Simulation summary

1. CaCu4As2 in R-3m, +6.75% shear strain between [0001] and [1-100]: PBEsol DOS within ~0.2 eV of E_F 0.213 states/eV per atom, energy difference ΔE with respect to the unstrained lattice 5.960 meV per atom, shear component of the stress tensor 1.801 GPa
2. delafossite PdCoO2: LDA (VWN) DOS within ~0.2 eV of E_F 0.188 states/eV per atom, mean Fermi velocity ⟨v_F⟩ 4.633 10⁵ m/s
3. YAgSi in P63mc: LDA DOS within ~0.2 eV of E_F 0.181 states/eV per atom
4. Ag in Fm-3m, +2% uniaxial strain along [110]: TASK DOS within ~0.2 eV of E_F 0.242 states/eV per atom, mean Fermi velocity ⟨v_F⟩ 15.71 10⁵ m/s, direction-averaged ω_p 9.648 eV, direction-averaged ρλ 8.506 10⁻¹⁶ Ω m² [observed: unstrained Ag (Fm-3m): plasma energy 9.02 eV (Drude fit to optical data)]
5. Hf3TiRh2 in P4mm: LDA DOS within ~0.2 eV of E_F 0.722 states/eV per atom
6. MgScPdNi in F-43m: vdW-DF-cx DOS within ~0.2 eV of E_F 0.634 states/eV per atom, mean Fermi velocity ⟨v_F⟩ 5.465 10⁵ m/s
7. Y4PdZn2Al in R-3m: HSE06 DOS within ~0.2 eV of E_F 0.521 states/eV per atom
8. Zr2Ti2PbSb in I4mm: r²SCAN+SOC DOS within ~0.2 eV of E_F 0.793 states/eV per atom